Computed values

Compound, Symmetry, System, Theory, Remark, Result
ZnPtZr4, C2/m, "uniaxial ε_[100] = +3%, ε_⊥ = 0", PBEsol, -, mean distance to the nearest neighbour 2.897 Å; shortest distance from Zr to its first shell of neighbours 2.894 Å; longest distance from Zr to its first shell of neighbours 3.827 Å
WMoS3Se, P3m1, -, PBE+D3(BJ), -, calculated smallest direct gap 1.615 eV
NbTaAg2O6, R3, -, PBE, -, lowest optical phonon at the zone centre (negative if imaginary) 63.06 cm⁻¹
Sn3S4Se2, -, "two-dimensional (2D) nanosheet, under an in-plane biaxial strain of +1.5%", GLLB-SC, -, hole mass (harmonic mean over directions) 0.526 m_e
Mo2W2ZrHf, Imm2, -, WC, -, density of states within about 0.2 eV of the Fermi level 0.490 states/eV per atom
Zn5Se2Te3, I-4m2, uniaxial [001] strain of -1.5%, Stillinger-Weber (force field), -, "energy relative to the unstrained cell 1.112 meV/atom; uniaxial stress, positive in tension -0.888 GPa"
SnPbTe2, P4/mmm, -, PW91, doubtful: the gap is so narrow that the bands may be crossed or inverted, calculated smallest direct gap 0.131 eV
Hf2Ta3C5, R-3m, -, LDA, -, density of states within about 0.2 eV of the Fermi level 0.269 states/eV per atom
Ge6SSe2Te3, C2/m, under 1.5 GPa pressure, PET-OMat-S (machine-learned potential), -, volume 23.8 Å³ per atom
wurtzite MgTe, -, -1.5% biaxial strain parallel to (0001), PBE, -, "hole mass (harmonic mean over directions) 0.479 m_e; energy relative to the unstrained cell 3.071 meV/atom; mean in-plane stress, positive in tension -0.946 GPa"
NaLaMn2O6, P4/mmm, -0.8% uniaxial strain along [110], PBEsol, not the ground state, lattice constant a 3.734 Å; lattice constant c 7.612 Å; density 5.753 g/cm³; mean distance to the nearest neighbour 2.015 Å; shortest distance from La to its first shell of neighbours 2.581 Å; longest distance from La to its first shell of neighbours 2.654 Å
CuBiS2, Amm2, -, PBE, -, density of states within about 0.2 eV of the Fermi level 0.258 states/eV per atom; mean Fermi velocity 4.368 10⁵ m/s